{"compound": "monoclinic Ir1 La3 Zn3", "space_group": "C2/m", "method": "DFT-r2SCAN", "real part ε1 of the complex permittivity for 633 nm light": -4.7, "optical dielectric constant (imaginary part, 633 nm)": 18}
{"compound": "orthorhombic Nb1 Pt1 Ru1 Ta1", "space_group": "Pmmm", "method": "DFT-r2SCAN", "real part ε1 of the complex permittivity for 633 nm light": 8.4, "optical dielectric constant (imaginary part, 633 nm)": 26}
{"compound": "monoclinic Bi1 Ni2 Sb1 Sr1", "space_group": "P21/m", "method": "DFT-r2SCAN", "real part ε1 of the complex permittivity for 633 nm light": -2.6, "optical dielectric constant (imaginary part, 633 nm)": 8.3}
{"compound": "tetragonal Ga3 Ni4 Sn1 Sr2", "space_group": "P-4m2", "method": "DFT-r2SCAN", "real part ε1 of the complex permittivity for 633 nm light": -9.0, "optical dielectric constant (imaginary part, 633 nm)": 13}
{"compound": "tetragonal Cr2 Si2 Tm1", "space_group": "I4/mmm", "method": "DFT-r2SCAN", "real part ε1 of the complex permittivity for 633 nm light": 9.5, "optical dielectric constant (imaginary part, 633 nm)": 28}
{"compound": "orthorhombic Al1 Ni6 Sc5", "space_group": "Immm", "method": "DFT-r2SCAN", "real part ε1 of the complex permittivity for 633 nm light": -0.76, "optical dielectric constant (imaginary part, 633 nm)": 7.7}
{"compound": "Zr3TaSi2", "space_group": "Fmm2", "method": "DFT-r2SCAN", "real part ε1 of the complex permittivity for 633 nm light": 1.8, "optical dielectric constant (imaginary part, 633 nm)": 23}
{"compound": "tetragonal NiZn", "method": "DFT-r2SCAN", "real part ε1 of the complex permittivity for 633 nm light": -8.6, "optical dielectric constant (imaginary part, 633 nm)": 14}
{"compound": "MgAg7", "space_group": "Fm-3m", "method": "DFT-r2SCAN", "real part ε1 of the complex permittivity for 633 nm light": -17, "optical dielectric constant (imaginary part, 633 nm)": 2.1}
{"compound": "Sc4Rh3Al16", "space_group": "P4/mmm", "method": "DFT-r2SCAN", "real part ε1 of the complex permittivity for 633 nm light": 2.1, "optical dielectric constant (imaginary part, 633 nm)": 24}
{"compound": "trigonal Ga2 Ni2 Sc1 Y1", "space_group": "P-3m1", "method": "DFT-r2SCAN", "real part ε1 of the complex permittivity for 633 nm light": -7.0, "optical dielectric constant (imaginary part, 633 nm)": 14}
{"compound": "Sc2Cu4Zn3", "space_group": "C2/m", "method": "DFT-r2SCAN", "real part ε1 of the complex permittivity for 633 nm light": -9.0, "optical dielectric constant (imaginary part, 633 nm)": 13}
{"compound": "V12WGe3", "space_group": "Pmmm", "method": "DFT-r2SCAN", "real part ε1 of the complex permittivity for 633 nm light": -3.0, "optical dielectric constant (imaginary part, 633 nm)": 28}
{"compound": "orthorhombic Ge4 Pd4 Zr3", "space_group": "Immm", "method": "DFT-r2SCAN", "real part ε1 of the complex permittivity for 633 nm light": 6.3, "optical dielectric constant (imaginary part, 633 nm)": 19}
{"compound": "rhombohedral Mo9 Rb2 S11", "space_group": "R-3c", "method": "DFT-r2SCAN", "real part ε1 of the complex permittivity for 633 nm light": 11, "optical dielectric constant (imaginary part, 633 nm)": 6.4}
{"compound": "hexagonal Ge3 Hf5 N1", "space_group": "P63/mcm", "method": "DFT-r2SCAN", "real part ε1 of the complex permittivity for 633 nm light": 8.7, "optical dielectric constant (imaginary part, 633 nm)": 16}